First-principles data

crystal	space group	system	method	remark	result	measured
orthorhombic IrRuO4	Cmmm	N_O defect (next to 2 Ir and 1 Ru), -1.5% (100) epitaxial strain ({110} in tetragonal indexing), dopant fraction 1/16	SevenNet-0 (machine-learned potential)	-	substitution energy 2.87 eV	-
Mg2GaAl3O8	R-3m	Ge substituting for Al, 1 in 6	r²SCAN+rVV10	-	calculated widest gap near the Fermi level 3.556 eV; calculated gap between filled and empty levels 0.000 eV	-
NbSSe	P63mc	sheet, 1 layer	DFT-PBE	doubtful	work function 5.59 eV	-
hexagonal ZrSiC2(10-10)	P6_3mc	t_film = 5.7 Å	DFT (LDA)	doubtful: it includes the strain energy of another functional's geometry	surface energy 1.58 J/m²	-
KO3Br	R3m	(11-20) surface, 8.9 Å film	DFT-r2SCAN	-	calculated smallest direct gap 4.785 eV	-
HfTaC2	R-3m	(11-20) surface, 6.4 Å film	DFT-PBE	-	mean distance to the nearest neighbour 2.119 Å; distance between the film's outermost nuclei 4.757 Å; shortest distance between two atoms 2.057 Å	-
trigonal Zn2MgO3	P3m1	Cu_Zn defect (site 1 of 2), on 1 of 8 sublattice sites	DFT-r2SCAN	-	substitution energy 2.62 eV	-
layered hexagonal AlN(10-10)	-	t_film = 8.6 Å	DFT-PBE	-	electron affinity 3.01 eV	AlN (wurtzite, P63mc): electron affinity 1.9 eV (298 K)
tetragonal Bi2O2Se(100)	I4/mmm	t_film = 7.7 Å	DFT-r2SCAN	-	ionization potential 5.01 eV	Bi2O2Se (I4/mmm): ionisation energy 5.1 eV (n-type, valence band level)
Sb4SSe2Te3	-	neutral Se vacancy (3-fold site) in a sheet, 20-atom cell, from the pure elements	SCAN	doubtful: it includes the strain energy of another functional's geometry	formation energy 1.47 eV	-
tetragonal ordered Sn0.25Ge0.625Si0.125	I-4	Al_Si defect, on 1 of 4 sublattice sites	DFT-PBEsol	doubtful	substitution energy 0.17 eV	-
rhombohedral ordered Ge0.25Si0.75(11-20)	R3m	H-passivated thin film, t = 15.5 Å	DFT-r2SCAN	-	ionization potential 4.66 eV	-
Mg3Zn3S2Se3Te	Pm	-	LAK	-	calculated band gap 2.08 eV	-
orthorhombic SnBaGe2	Cmcm	-	WC	doubtful	density of states at the Fermi level 0.347 states/eV per atom	-
orthorhombic Sn3GeSi2N8	Imm2	V_N[0] defect (next to 1 Ge, 1 Si and 2 Sn), 28-atom host supercell	MS2	doubtful	net spin moment of the cell 0.332 μB; largest spin moment on one atom 0.046 μB	-
cubic AlZr3(111)	Pm-3m	t_film = 5.1 Å	DFT-PBEsol	-	density of states within about 0.2 eV of the Fermi level 1.989 states/eV per atom	-
alpha-Sn	Fd-3m	Sn_i[0] defect, 32-atom host supercell, chemical potentials taken from the elemental phases	DFT (LDA)	doubtful: it includes the strain energy of another functional's geometry	formation energy 1.80 eV	-
cubic ordered Si0.5Sn0.5(110)	F-43m	H-passivated thin film, t = 8.5 Å	DFT-PBE	-	calculated band gap 1.24 eV	-
orthorhombic SnSeS(110)	Imma	t_film = 5.3 Å	PET-MAD-S 1.6 (machine-learned potential)	-	surface energy 0.33 J/m²	-
B2NP	R3m	(11-20) surface, 7.3 Å film	DFT-PBE	-	surface energy 0.50 J/m²	-
monoclinic Zn2GeSiN4	Pc	-	DFT-PBE	-	lattice constant a 5.161 Å; lattice constant b 5.395 Å; lattice constant c 8.212 Å	-
trigonal HfSiC2	P3m1	V_C[0] defect (site 3 of 6), 36-atom host supercell	DFT-PBEsol	-	mean outward shift of the defect site's first shell of neighbours 0.032 Å; largest shift of a host atom 0.313 Å	-
HfTaCr4N6	P3m1	neutral Hf-on-Ta antisite, 48-atom cell, from the pure elements	DFT-r2SCAN	not the ground state; doubtful: it includes the strain energy of another functional's geometry	formation energy -0.78 eV	-
AgCuO	Cmme	neutral Ag vacancy, 24-atom cell, from the pure elements	DFT-PBE	-	formation energy 0.45 eV	-